First-principles data

formula; space group; functional; density ρ [g/cc]; energy relative to competing phases [meV per atom]; cohesion energy [eV per atom]
TiSi2N4; Pnma; r2SCAN; 3.26; 96; 6.07